DFT results

When CdTe (zinc blende, F-43m) is measured, the electron affinity is 4.28 eV (300 K). The (001) surface of CdTe (Pnma) (15.3 Å film) was studied in TPSS, where its electron affinity equals 3.96 eV. A sheet of ScBiSb₂Se₆ (Cm) (1-layer) was studied in SG4 (remark: doubtful), where its electron affinity equals 4.38 eV.